First-principles data

When the splitting of surface-bound PtI into adsorbed platinum and iodine atoms on Pt(111) is calculated with RPBE//rev-vdW-DF2, the activation barrier relative to the adsorbed reactant is 0.48 eV.
When the recoil ejection of NH2 from the surface of NH₂/NH₃ (3:1) on AlN(0001), one ligand per top Al atom (1.00 nm² cell, 0 K, one simulation of a 5.31 eV kick along the outward normal to the whole NH₂ unit, which is anchored by 1 N-Al bond and whose N sits 0.57 Å below the top atom) is calculated with r2SCAN molecular dynamics, the NH₂ restoring force (t = 75.41 fs) is 0.31 eV/Å and the NH₂ restoring force (t = 93.41 fs) is 0.22 eV/Å.
We ran HISS on Cu at the Si position in 3C-SiC (spin magnetic moments of 2 and 1 μB in charge states -1 and -2, respectively) (remark: the spin is unsure; such barriers missed their lab check, and real ones can be far lower) and found that its electron capture barrier from Marcus theory (initial charge state -1) is 0.06 eV.
We ran binary-encounter-Bethe (BEB) theory on G0W0 levels//ωB97X-D3(BJ) on gaseous ZrCl2I (name: dichloroiodozirconium) (remark: not checked against measurements) and found that its Maxwellian EII rate coefficient at kT_e = 2 eV is 6.8e-16 m³/s, its Maxwellian EII rate coefficient at kT_e = 3 eV is 5.1e-15 m³/s, its Maxwellian EII rate coefficient at kT_e = 5 eV is 3e-14 m³/s and its Maxwellian EII rate coefficient at kT_e = 10 eV is 1.4e-13 m³/s.
We ran r2SCAN on r2SCAN+rVV10 geometries on a C atom (bonded to 3 H and Si; one of 2 alike) of intact adsorbed SiMe2(NMe2)2 on fluorinated wurtzite ZnO(10-10), with 11.9 F per nm² (coverage 0.75 per nm²) (remark: the surface is metastable, as it has a lower form; a bond of the surface opens) and found that its Bader atomic charge q(C) in the electronic ground state is -0.75 e, its Bader charge on C in the core-hole state, including the charge of the hole is -1.42 e, its adsorbate Bader electron gain in the core-hole state (overstates charge transfer) is 0.08 and its difference between the highest and lowest initial-state C 1s shifts of like atoms is 0.15 eV.
We ran r2SCAN-D4/SMD//B3LYP-D4 on HF attack on a TaO(OH)₂-OTaO(OH)₂ cluster representing Ta₂O₅ with Ta–O bond rupture in aqueous medium (6 additional explicit waters, etchant concentration 1 mol/L, via initial coordination of the entering group to the metal) (remark: this method missed its lab check; the metal has fewer neighbors than in many solids, so may react far more easily than its film; the metal may hold too few waters; ωB97M-V's barriers on metals are below measured ones; forms with a further bridge, which can be much lower, were left out) and found that its Gibbs free energy of activation ΔG‡ at 25 °C for the greatest climb from the reactants or any previously reached minimum is 61.7 kJ/mol and its log10(k_Eyring/s⁻¹) per bond at 25 °C with 1 mol/L etchant is 2.0.
We ran PBEsol ΔSCF on r2SCAN+rVV10 geometries on a surface O atom (bonded to H and Si, and to Nb of the adsorbate; 3.3 Å below the adsorbate-free surface's top heavy atom) beside intact adsorbed NbCl5 on (101)-oriented α-cristobalite SiO₂ with surface concentrations of 2.4 × 10¹⁴ OSi(CH3)3/cm² and 2.4 × 10¹⁴ OH/cm² (adsorbate coverage of 0.61 per nm²) (remark: its lab check passed, but had no case like this; one of several forms of this termination) and found that its O 1s core-level binding energy (CLBE, from the surface's pre-adsorption vacuum level, aligned to one measured peak) is 538.50 eV and its ΔBE(O 1s) vs. the substrate peak is 1.28 eV.
We ran PBEsol on a single Al adatom on Ta(100) (remark: the same calculation in r2SCAN+rVV10 missed its lab check on barriers) and found that its minimum activation energy for surface diffusion by hopping is 1.352 eV and its surface exchange barrier is 1.772 eV.
When an unsaturated bond on a C atom bonded to three Si atoms, close to the interface of SiO₂ on 4H-SiC(1-100) (1.2 Å into the 4H-SiC from interface 2, total charge 0, reaction: C• + H2 → C-H + H) is calculated with LC-ωPBE (remark: one path at one site in one model; the same calculation in HSE06 missed its lab check), the ΔEIS vs. DB⁰ + H₂(g) is 0.02 eV, the transition-state energy relative to the isolated neutral dangling bond and gas-phase H₂ is 0.84 eV, the final-state energy relative to the isolated neutral dangling bond and gas-phase H₂ is 0.03 eV and the reaction energy for infinitely separated reactants and products is 0.01 eV.
We ran ωB97X-D3(BJ) on gaseous Zr(NHMe)(NMe2)3⁺ (doublet, cation of: tris(dimethylamido)(methylamido)zirconium) and found that its zero-point vibrational energy is 8.156 eV.
We ran r²SCAN on bulk AlN (P63mc) in which carbon occupies 2.78% of the aluminum positions (impurity density 1.3×10²¹ cm⁻³) (periodic array of neutral dopants, at the undoped r2SCAN lattice, site symmetry m) (remark: not checked against measurements) and found that its mean Δa/a0 (free cell) is -0.266 %, its c-axis strain εc for an unconstrained cell is -0.557 %, its strain ⊥ c expected on cell optimisation is -0.121 %, its solute lattice expansion coefficient (linear strain per solute number density) is -2.00 Å^3 and its calculated energy gap change attributable purely to doping-induced lattice strain is 0.050 eV.
When the acid ionization [Ba(C₃H₂O₄)(H₂O)₆](aq) ⇌ H⁺(aq) + [Ba(C₃H₂O₄)(OH)(H₂O)₅]⁻(aq) (ligand, in any protonation state: malonate) is calculated with r2SCAN-D4/SMD//B3LYP-D4 with 12 explicit outer waters (remark: the same calculation in ωB97M-V/SMD missed its lab check; the method's mean absolute error on like measurements is 2.6 log units; a species may have a lower form), the ionisation constant pKa at 25 °C is 10.0.
We ran harmonic transition-state theory on optB88-vdW//rev-vdW-DF2 on the reaction cyclo[C(CH3)(NCH3)N(CH3)SiH]* → SiHC(CH3)(NCH3)2* on Ni(111) (remark: the same calculation in rev-vdW-DF2 missed its lab check on barriers; only an estimate, as no saddle converged; further bonds break past the saddle) and found that its decadic logarithm of the forward rate coefficient in s⁻¹ at 200 °C is -5.3, its decadic logarithm of the forward rate coefficient in s⁻¹ at 300 °C is -2.1, its decadic logarithm of the forward rate coefficient in s⁻¹ at 400 °C is 0.1 and its log10 of the reverse rate constant in s⁻¹ at 300 °C is 4.4.
We ran ωB97M-V//ωB97X-D3(BJ) on the gas-phase dissociative ionization e⁻ + Sn(dmae)2 → Sn(dmae) + dmae⁺ (rearranged) + 2 e⁻ (dmae: 2-dimethylaminoethoxo) (remark: not checked against measurements) and found that its thermochemical onset at 0 K is 8.76 eV.
We ran PBEsol on monoclinic (P21/c) HfO2 with Ba on 6.25% of the cation sites and Mo on 6.25% of the cation sites (stress-free, one quasi-random Hf28Ba2Mo2O64 cell) (remark: not checked against measurements) and found that its ΔE vs. Pca2_1 is -29.6 meV per formula unit.
We ran r2SCAN ΔSCF on HSE06 geometries on a Hf atom (bonded to 5 O at 1.93 to 2.28 Å; 2.0 Å from the defect's centre; 1.2 Å into the monoclinic HfO2 from the interface) at an O vacancy (charge 0; 2.5 Å into the monoclinic HfO2 from the interface) in a stack of monoclinic HfO2(001) on amorphous SiO2 (remark: atoms' shifts narrowly missed their lab check; one small model of the interface; the frozen core made Hf's shifts 21% too large in test molecules) and found that its defect-induced shift in the Hf 4f binding energy of the same atom is -0.65 eV.
We ran DD-r2SCAN on a defect pair of N at the O position and the In vacancy in cubic In₂O₃ (In site in a shell of 6 O, mean radius 2.19 Å, charge states +2 and +1 with net moments of 0 μB and 1 μB respectively) (remark: it has rearranged away from the named sites; one charge is never the lowest (negative U)) and found that its double donor level (2+/+) above Ev is 2.70 eV and its double donor level (2+/+) below Ec is 0.82 eV.
When the initial complex formed between Nb(OH)₂F₃ and H₂O in the gas phase before protolytic cleavage to Nb(OH)₃F₂ and HF (spin singlet) is calculated with PW6B95-D3(BJ)//ωB97X-D3(BJ) (remark: not checked against measurements), the 298 K enthalpy referenced to the isolated reactants is -62.2 kJ/mol.
We ran r2SCAN+rVV10 on an O atom (bonded to 3 Ti of the surface) of reacted acetylacetone (enol) (split into C5H7O (on Ti), O (on Ti) and H (on Ti)) on pristine Ti(0001) (adsorbate coverage of 0.84 per nm²) (remark: other products may be lower) and found that its minimum adsorbate–substrate bond length d(O–Ti) is 1.85 Å, its longest adsorbate–surface O–Ti bond is 2.08 Å and its height relative to the topmost heavy atom of the surface before adsorption is 1.1 Å.
When (111) cleavage through a layer of substitutional F on Si sites in cubic CoSi₂ (Fm-3m) (fluorite (C1) structure, 2.05 F atoms/nm², i.e. 1 per 4 primitive cells of the cleavage plane, no net charge in the cell, fracture between atomic planes separated by 1.53 Å, both surfaces terminated by Si) is calculated with RPBE on rescaled r2SCAN geometries (remark: not checked against measurements), the change in relaxed work of separation per F atom (bulk-to-surface segregation energy, negative if embrittling) is -1.70 eV, the relative change in relaxed cleavage energy compared with the pristine crystal is -20.6 % and the relaxed work of separation W_sep (both surfaces combined) is 2.08 J/m2.
We ran optB86b-vdW on r2SCAN geometries on solute Li atoms in hexagonal TaN (P-6m2) (chemical potentials bounded by the elemental phases or spontaneous vacancy formation, competing compounds not considered) (remark: the same calculation in r2SCAN missed its lab check; a structure wasn't relaxed in its final electronic state; this route is in doubt) and found that its equilibrium activation energy Q for diffusion via Ta vacancies in the Ta-rich limit, measured from its lowest-energy site is 5.81 eV and its equilibrium activation energy for diffusion by the Ta vacancy mechanism, relative to its most stable site (N-rich limit) is 3.14 eV.
When Si-O bond breaking by OH⁻ in the water-solvated Si(CH₃)(OH)₂-OSiH₃ cluster model of a low-permittivity organosilicate (with 4 extra explicit water molecules and 1 M etchant, via an associative route) is calculated with ωB97M-V/C-PCM//B3LYP-D4 (remark: this method missed its lab check; the change with temperature is unreliable), the log10(k_Eyring/s⁻¹) per bond at 80 °C with 1 mol/L etchant is 3.9.
When P on Ga's site in zinc-blende GaP (F-43m) (charge -1, spin 1/2, about C3v symmetry, nucleus: Ga with 4 P at 2.36 Å, 7.77 Å from the atom with the most spin, mean of 6 alike) is calculated with PBEsol on HSE06 geometries, the spin density integrated over the atom's Voronoi cell is 0.007 electrons.
We ran r²SCAN on an O atom (bonded to 2 Ga and 1 Zn; to 3 Ga without the defect; 2.88 Å from the defect) at an O vacancy holding one H (charge -1; as H on metal; the missing O was bonded to 3 Ga; nearest metals Ga at 1.5 Å, Ga at 2.1 Å, Ga at 2.4 Å, Ga at 3.7 Å and Ga at 3.8 Å) in amorphous In-Ga-Zn oxide (In:Ga:Zn = 1:4:1) (remark: such values missed their lab check; a learned potential made the glass; metals trap two of the electrons, and in HSE06 such forms are almost never as stable as charge +1) and found that its ¹⁷O quadrupolar coupling constant C_Q is 4.83 MHz and its EFG asymmetry parameter η is 0.24.